{"compound": "HfO2 on SiO2/Si(110)", "system": "Hf atom (bonded to 5 O at 1.98 to 2.15 Å; 2.0 Å from the defect's centre; 0.2 Å into the amorphous SiO2 from the SiO2/HfO2 interface nearest the channel's upper face) at an O vacancy (charge 0; 1.5 Å into the amorphous HfO2 from the SiO2/HfO2 interface nearest the channel's upper face) in a stack", "method": "HSE", "remark": "one small model of the interface", "q_IAO(Hf) in the ground state [e]": 1.48}
{"compound": "gaseous MnO(OH)2", "system": "name: dihydroxooxomanganese", "method": "binary-encounter-Bethe (BEB) theory on Hartree-Fock orbitals with an ωB97M-V threshold", "remark": "not checked against measurements; its ionization threshold is unsure", "total electron impact ionisation cross-section at 15 eV [Å²]": 0.514, "total electron impact ionisation cross-section at 20 eV [Å²]": 1.74}
{"compound": "amorphous In-Ga-Zn oxide (In:Ga:Zn = 1:4:1)", "system": "Ga atom (bonded to 4 O; to 5 O without the defect; 3.75 Å from the defect) at an O vacancy (charge 0; the missing O was bonded to 2 Ga and 1 Zn; nearest metals Ga at 1.5 Å, Ga at 1.6 Å, Zn at 2.7 Å, Ga at 3.0 Å and Ga at 3.5 Å)", "method": "r²SCAN", "remark": "such values missed their lab check; a learned potential made the glass", "nuclear quadrupole coupling constant C_Q of ⁷¹Ga [MHz]": 20.6, "EFG tensor asymmetry": 0.89}
{"compound": "ZnEt2 adsorbed on bare amorphous HfO2", "system": "coverage 0.84 per nm², intact", "method": "RPBE-D3//r²SCAN+rVV10", "remark": "not checked against measurements; one small patch, and a learned potential made the glass; at best metastable, as a reacted form is lower in r2SCAN+rVV10", "ΔE_ads (negative means binding) [eV]": -1.15}
{"compound": "Ge(100)-(2×1), with one Br on each dimer atom", "system": "etch step (*Ge)2GeBr2 + Br(g) → (*Ge)GeBr3 + *Ge• (Br• breaking the Ge-Ge back bond; once the site has reacted with 1 Br2), 1.28 nm² cell", "method": "HSE06-D3(BJ)//r²SCAN+rVV10 with a ωB97M-V cluster correction", "remark": "not checked against measurements; includes the strain of a crowded layer; one ligand starts as a bridge to another atom; other bonds change too; without the halogen atom's spin-orbit coupling", "ΔE_rxn (separated reactants → product) [eV]": -0.59}
{"compound": "ScAl", "space_group": "No. 221", "system": "Cr replacing Sc (Cr_Sc)", "method": "r²SCAN", "remark": "not checked against measurements", "solution energy of Cr relative to bulk Cr and bulk Sc [eV]": 1.10}
{"compound": "hydroxylated α-cristobalite SiO2(101) (single silanols, 4.9 OH/nm²)", "system": "band of the O-H stretch of OH bonded to Hf (the 2nd highest in wavenumber of 3 such; one mode per cell) at the reacting site after the step O-Hf(C5H5)(OH)2* + H2O → O-Hf(OH)3* + CpH (earlier: HfCp(NMe2)3 binds at O-H and loses NMe2 as HNMe2, then H2O replaces the grafted group's NMe2 with OH, releasing HNMe2 (twice)), 1.6 nm² cell", "method": "GGA-PBEsol", "remark": "not checked against measurements; the product may have lower forms; rough, from few k-points", "absolute IR intensity A per cell (E ∥ surface, both directions summed) [km/mol]": 130}
{"compound": "Ni located at the Σ7 (0001) twist grain boundary of hcp Ru", "system": "most stable site, one solute atom per 1.33 nm²", "method": "r²SCAN", "nearest Ru neighbor distance of the Ni solute [Å]": 2.46, "net Bader charge of the Ni solute [e]": 0.00, "Voronoi cell volume of the Ni solute [Å³]": 13.9}
{"compound": "HfC (hafnium monocarbide)", "space_group": "No. 225", "system": "Mg replacing Hf (Mg_Hf)", "method": "optB86b-vdW on r²SCAN geometries", "remark": "not checked against measurements", "solution energy of Mg relative to bulk Mg and bulk Hf [eV]": 4.56}
{"compound": "Si on Se's site in free-standing monolayer 1T-HfSe2", "method": "rev-vdW-DF2", "remark": "depends on the cell's size; such values missed their lab check", "(0/−) CTL above the VBM [eV]": 0.51, "(0/−) CTL below the CBM [eV]": 0.06, "absolute (0/-1) transition level (vacuum level = 0) [eV]": -5.18}
{"compound": "La/P co-substituted HfO2 (monoclinic, P21/c) with cation fractions of 3.12% and 3.12%, respectively", "system": "stress-free, one quasi-random Hf30LaPO64 cell", "method": "GGA-PBEsol", "remark": "not checked against measurements", "energy above the polar orthorhombic phase (Pca2_1) [meV per formula unit]": -45.3}
{"compound": "amorphous Si2N2O terminated with 1.7 NH2, 3.4 OH and 3.4 NH groups per nm²", "system": "etch step (*N)(*O)2Si(NH2) + HF(g) + NH3(g) → (*O)2SiF(NH2) + *NH + NH3(g) (HF breaking the Si-N back bond, with NH3 as the proton's relay), at the Si that starts bonded to O at 1.63, O at 1.64, N at 1.71 and N at 1.72 Å, whose 1.72 Å bond breaks, 1.18 nm² cell", "method": "rev-vdW-DF2//r²SCAN+rVV10", "remark": "r2SCAN+rVV10 missed its lab check on barriers; a higher saddle may lie on the way; a proton is already shared or passed in the adsorbed state; its edge-sharing tetrahedra may be unusually reactive; one patch of a glass that a learned potential made; one site of one small amorphous model; other bonds change too; the surface is metastable, as it has a lower form", "activation energy from the adsorbed state [eV]": 1.34}